the gas-phase reaction [ZnH(NEtMe)]2 → 2 ZnH(NEtMe) was studied in a collision-limit estimate on ωB97M(2)//PBE0-D3(BJ) (remark: not checked against measurements), where its log10 of an upper bound on the high-pressure rate constant in s⁻¹ (200 °C) equals 3.8, its log10 of an upper bound on the high-pressure rate constant in s⁻¹ (300 °C) equals 6.6 and its log10 of an upper bound on the high-pressure rate constant in s⁻¹ (400 °C) equals 8.5.
Within a collision-limit estimate on ωB97M-V//PBE0-D3(BJ), the gas-phase reaction TiI3 → TiI2 + I (remark: not checked against measurements; unsure, as CCSD(T) disagrees) is found to have a log10 of an upper bound on the high-pressure rate constant in s⁻¹ (200 °C) of -11.1, a log10 of an upper bound on the high-pressure rate constant in s⁻¹ (300 °C) of -6.3 and a log10 of an upper bound on the high-pressure rate constant in s⁻¹ (400 °C) of -2.9.
the gas-phase reaction Ti(CH2Ph)Cl3 → TiCl3 + CH2Ph was studied in a collision-limit estimate on CCSD(T)//PBE0-D3(BJ) (remark: not checked against measurements), where its log10 of an upper bound on the high-pressure rate constant in s⁻¹ (200 °C) equals -2.0, its log10 of an upper bound on the high-pressure rate constant in s⁻¹ (300 °C) equals 1.7 and its log10 of an upper bound on the high-pressure rate constant in s⁻¹ (400 °C) equals 4.3.
the gas-phase reaction Ti(NMe2)2 → Ti(NMe2) + NMe2 was studied in a collision-limit estimate on PBE0-D3(BJ) (remark: not checked against measurements), where its log10 of an upper bound on the high-pressure rate constant in s⁻¹ (200 °C) equals -17.6, its log10 of an upper bound on the high-pressure rate constant in s⁻¹ (300 °C) equals -11.1 and its log10 of an upper bound on the high-pressure rate constant in s⁻¹ (400 °C) equals -6.6.
the gas-phase reaction CuCl(thf) → CuCl + THF (thf: tetrahydrofuran) was studied in a collision-limit estimate on ωB97M(2)//PBE0-D3(BJ) (remark: not checked against measurements), where its log10 of an upper bound on the high-pressure rate constant in s⁻¹ (200 °C) equals 0.2, its log10 of an upper bound on the high-pressure rate constant in s⁻¹ (300 °C) equals 3.2 and its log10 of an upper bound on the high-pressure rate constant in s⁻¹ (400 °C) equals 5.3.
the gas-phase reaction Nb(SiMe3)F4 → NbF4 + SiMe3 was studied in a collision-limit estimate on ωB97M(2)//PBE0-D3(BJ) (remark: not checked against measurements), where its log10 of an upper bound on the high-pressure rate constant in s⁻¹ (200 °C) equals -3.3, its log10 of an upper bound on the high-pressure rate constant in s⁻¹ (300 °C) equals 0.6 and its log10 of an upper bound on the high-pressure rate constant in s⁻¹ (400 °C) equals 3.3.
Within a collision-limit estimate on PBE0-D3(BJ), the gas-phase reaction ZrF(NMe2)3 → ZrF(NMe2)2 + NMe2 (remark: not checked against measurements) is found to have a log10 of an upper bound on the high-pressure rate constant in s⁻¹ (200 °C) of -19.1, a log10 of an upper bound on the high-pressure rate constant in s⁻¹ (300 °C) of -12.3 and a log10 of an upper bound on the high-pressure rate constant in s⁻¹ (400 °C) of -7.6.
Within a collision-limit estimate on PBE0-D3(BJ), the gas-phase reaction B(iPr)Cl2 → BCl2 + iPr (remark: not checked against measurements) is found to have a log10 of an upper bound on the high-pressure rate constant in s⁻¹ (200 °C) of -24.1, a log10 of an upper bound on the high-pressure rate constant in s⁻¹ (300 °C) of -16.5 and a log10 of an upper bound on the high-pressure rate constant in s⁻¹ (400 °C) of -11.2.
the gas-phase reaction Ca(OH)2 → Ca(OH) + OH was studied in a collision-limit estimate on ωB97M(2)//PBE0-D3(BJ) (remark: not checked against measurements), where its log10 of an upper bound on the high-pressure rate constant in s⁻¹ (200 °C) equals -31.9, its log10 of an upper bound on the high-pressure rate constant in s⁻¹ (300 °C) equals -23.3 and its log10 of an upper bound on the high-pressure rate constant in s⁻¹ (400 °C) equals -17.2.
Within a collision-limit estimate on CCSD(T)//PBE0-D3(BJ), the gas-phase reaction WO2H2 → WO2H + H (remark: not checked against measurements) is found to have a log10 of an upper bound on the high-pressure rate constant in s⁻¹ (200 °C) of -20.3, a log10 of an upper bound on the high-pressure rate constant in s⁻¹ (300 °C) of -13.7 and a log10 of an upper bound on the high-pressure rate constant in s⁻¹ (400 °C) of -9.1.
Within a collision-limit estimate on r2SCAN-D4//PBE0-D3(BJ), the gas-phase reaction InMe2(CH2Ph) → InMe2 + CH2Ph (remark: not checked against measurements) is found to have a log10 of an upper bound on the high-pressure rate constant in s⁻¹ (200 °C) of -1.7, a log10 of an upper bound on the high-pressure rate constant in s⁻¹ (300 °C) of 2.0 and a log10 of an upper bound on the high-pressure rate constant in s⁻¹ (400 °C) of 4.7.
the gas-phase reaction GeCl3(OiPr) → GeCl2(OiPr) + Cl was studied in a collision-limit estimate on ωB97M-V//PBE0-D3(BJ) (remark: not checked against measurements), where its log10 of an upper bound on the high-pressure rate constant in s⁻¹ (200 °C) equals -24.1, its log10 of an upper bound on the high-pressure rate constant in s⁻¹ (300 °C) equals -16.8 and its log10 of an upper bound on the high-pressure rate constant in s⁻¹ (400 °C) equals -11.8.
the gas-phase reaction [WCl5]2 → 2 WCl5 was studied in a collision-limit estimate on CCSD(T)//PBE0-D3(BJ) (remark: not checked against measurements; a ground state's spin is unsure; spin-orbit coupling is treated only roughly; at the collision or kT/h limit), where its log10 of an upper bound on the high-pressure rate constant in s⁻¹ (400 °C) equals 13.1.
the gas-phase reaction ZrEtCl3 → ZrCl3 + Et was studied in a collision-limit estimate on r2SCAN-D4//PBE0-D3(BJ) (remark: not checked against measurements), where its log10 of an upper bound on the high-pressure rate constant in s⁻¹ (200 °C) equals -9.6, its log10 of an upper bound on the high-pressure rate constant in s⁻¹ (300 °C) equals -4.6 and its log10 of an upper bound on the high-pressure rate constant in s⁻¹ (400 °C) equals -1.1.
Within a collision-limit estimate on PBE0-D3(BJ), the gas-phase reaction [Ga(SH)3]2 → 2 Ga(SH)3 (remark: not checked against measurements) is found to have a log10 of an upper bound on the high-pressure rate constant in s⁻¹ (200 °C) of 7.5, a log10 of an upper bound on the high-pressure rate constant in s⁻¹ (300 °C) of 9.4 and a log10 of an upper bound on the high-pressure rate constant in s⁻¹ (400 °C) of 10.8.
Within a collision-limit estimate on PBE0-D3(BJ), the gas-phase reaction SnMe2(NH2)2 → SnMe(NH2)2 + Me (remark: not checked against measurements) is found to have a log10 of an upper bound on the high-pressure rate constant in s⁻¹ (200 °C) of -10.8, a log10 of an upper bound on the high-pressure rate constant in s⁻¹ (300 °C) of -5.6 and a log10 of an upper bound on the high-pressure rate constant in s⁻¹ (400 °C) of -2.0.
Within a collision-limit estimate on CCSD(T)//PBE0-D3(BJ), the gas-phase reaction GeF3(OH) → GeF3 + OH (remark: not checked against measurements) is found to have a log10 of an upper bound on the high-pressure rate constant in s⁻¹ (200 °C) of -31.4, a log10 of an upper bound on the high-pressure rate constant in s⁻¹ (300 °C) of -22.9 and a log10 of an upper bound on the high-pressure rate constant in s⁻¹ (400 °C) of -16.9.
Within a collision-limit estimate on CCSD(T)//PBE0-D3(BJ), the gas-phase reaction SnH2(py) → SnH2 + pyridine (py: pyridine) (remark: not checked against measurements) is found to have a log10 of an upper bound on the high-pressure rate constant in s⁻¹ (200 °C) of 6.6, a log10 of an upper bound on the high-pressure rate constant in s⁻¹ (300 °C) of 8.4 and a log10 of an upper bound on the high-pressure rate constant in s⁻¹ (400 °C) of 9.6.
Within a collision-limit estimate on ωB97M(2)//PBE0-D3(BJ), the gas-phase reaction Mo(C2H4)(CO)5 → Mo(CO)5 + C2H4 (remark: not checked against measurements) is found to have a log10 of an upper bound on the high-pressure rate constant in s⁻¹ (200 °C) of 4.0, a log10 of an upper bound on the high-pressure rate constant in s⁻¹ (300 °C) of 6.4 and a log10 of an upper bound on the high-pressure rate constant in s⁻¹ (400 °C) of 8.1.
Within a collision-limit estimate on ωB97M-V//PBE0-D3(BJ), the gas-phase reaction [Ti(SH)4]2 → 2 Ti(SH)4 (remark: not checked against measurements) is found to have a log10 of an upper bound on the high-pressure rate constant in s⁻¹ (200 °C) of 12.0.
Within a collision-limit estimate on PBE0-D3(BJ), the gas-phase reaction GaCl2(OSiH3) → GaCl2 + OSiH3 (remark: not checked against measurements) is found to have a log10 of an upper bound on the high-pressure rate constant in s⁻¹ (200 °C) of -26.5, a log10 of an upper bound on the high-pressure rate constant in s⁻¹ (300 °C) of -18.6 and a log10 of an upper bound on the high-pressure rate constant in s⁻¹ (400 °C) of -13.0.
the gas-phase reaction W(NH2)6 → W(NH2)5 + NH2 was studied in a collision-limit estimate on PBE0-D3(BJ) (remark: not checked against measurements), where its log10 of an upper bound on the high-pressure rate constant in s⁻¹ (200 °C) equals -3.1, its log10 of an upper bound on the high-pressure rate constant in s⁻¹ (300 °C) equals 0.9 and its log10 of an upper bound on the high-pressure rate constant in s⁻¹ (400 °C) equals 3.8.
the gas-phase reaction InMe2(NHtBu) → InMe2 + NHtBu was studied in a collision-limit estimate on r2SCAN-D4//PBE0-D3(BJ) (remark: not checked against measurements), where its log10 of an upper bound on the high-pressure rate constant in s⁻¹ (200 °C) equals -9.8, its log10 of an upper bound on the high-pressure rate constant in s⁻¹ (300 °C) equals -4.6 and its log10 of an upper bound on the high-pressure rate constant in s⁻¹ (400 °C) equals -0.9.
Within a collision-limit estimate on ωB97M-V//PBE0-D3(BJ), the gas-phase reaction Ir(iPr-amd)3 → Ir(iPr-amd)2 + iPr-amd (iPr-amd: N,N'-diisopropylacetamidinato) (remark: not checked against measurements) is found to have a log10 of an upper bound on the high-pressure rate constant in s⁻¹ (200 °C) of -11.7, a log10 of an upper bound on the high-pressure rate constant in s⁻¹ (300 °C) of -5.6 and a log10 of an upper bound on the high-pressure rate constant in s⁻¹ (400 °C) of -1.3.
the gas-phase reaction Si(iBu)(OMe)3 → Si(OMe)3 + iBu was studied in a collision-limit estimate on PBE0-D3(BJ) (remark: not checked against measurements), where its log10 of an upper bound on the high-pressure rate constant in s⁻¹ (200 °C) equals -20.8, its log10 of an upper bound on the high-pressure rate constant in s⁻¹ (300 °C) equals -13.5 and its log10 of an upper bound on the high-pressure rate constant in s⁻¹ (400 °C) equals -8.4.
Within a collision-limit estimate on ωB97M(2)//PBE0-D3(BJ), the gas-phase reaction SiCpH3 → SiCpH2 + H (remark: not checked against measurements) is found to have a log10 of an upper bound on the high-pressure rate constant in s⁻¹ (200 °C) of -25.5, a log10 of an upper bound on the high-pressure rate constant in s⁻¹ (300 °C) of -18.1 and a log10 of an upper bound on the high-pressure rate constant in s⁻¹ (400 °C) of -12.8.
Within a collision-limit estimate on CCSD(T)//PBE0-D3(BJ), the gas-phase reaction AlBr3(CO) → AlBr3 + CO (remark: not checked against measurements; at the collision or kT/h limit) is found to have a log10 of an upper bound on the high-pressure rate constant in s⁻¹ (300 °C) of 13.1 and a log10 of an upper bound on the high-pressure rate constant in s⁻¹ (400 °C) of 13.1.
the gas-phase reaction PPhCl2 → PCl2 + Ph was studied in a collision-limit estimate on r2SCAN-D4//PBE0-D3(BJ) (remark: not checked against measurements), where its log10 of an upper bound on the high-pressure rate constant in s⁻¹ (200 °C) equals -14.1, its log10 of an upper bound on the high-pressure rate constant in s⁻¹ (300 °C) equals -8.3 and its log10 of an upper bound on the high-pressure rate constant in s⁻¹ (400 °C) equals -4.2.
Within a collision-limit estimate on ωB97M(2)//PBE0-D3(BJ), the gas-phase reaction BH2(NCO) → BH2 + NCO (remark: not checked against measurements) is found to have a log10 of an upper bound on the high-pressure rate constant in s⁻¹ (200 °C) of -46.1, a log10 of an upper bound on the high-pressure rate constant in s⁻¹ (300 °C) of -34.9 and a log10 of an upper bound on the high-pressure rate constant in s⁻¹ (400 °C) of -27.1.
Within a collision-limit estimate on r2SCAN-D4//PBE0-D3(BJ), the gas-phase reaction SbMe2(vinyl) → SbMe2 + vinyl (remark: not checked against measurements) is found to have a log10 of an upper bound on the high-pressure rate constant in s⁻¹ (200 °C) of -9.6, a log10 of an upper bound on the high-pressure rate constant in s⁻¹ (300 °C) of -4.6 and a log10 of an upper bound on the high-pressure rate constant in s⁻¹ (400 °C) of -1.1.
Within a collision-limit estimate on PBE0-D3(BJ), the gas-phase reaction GeH2(NMe3) → GeH2 + NMe3 (remark: not checked against measurements) is found to have a log10 of an upper bound on the high-pressure rate constant in s⁻¹ (200 °C) of 4.4, a log10 of an upper bound on the high-pressure rate constant in s⁻¹ (300 °C) of 6.6 and a log10 of an upper bound on the high-pressure rate constant in s⁻¹ (400 °C) of 8.2.
Within a collision-limit estimate on ωB97M(2)//PBE0-D3(BJ), the gas-phase reaction Li(OMe) → Li + OMe (remark: not checked against measurements) is found to have a log10 of an upper bound on the high-pressure rate constant in s⁻¹ (200 °C) of -24.1, a log10 of an upper bound on the high-pressure rate constant in s⁻¹ (300 °C) of -17.1 and a log10 of an upper bound on the high-pressure rate constant in s⁻¹ (400 °C) of -12.1.